* ordered CaAl₀.₅Ga₀.₅N [Ima2]: r2SCAN formation energy per atom -0.92 eV per atom
* ScTaCoSi₂ [C2/m], at 4 GPa: AM05 near-Fermi-level density of states (DOS, window half-width ≈ 0.2 eV) 0.657 states/eV per atom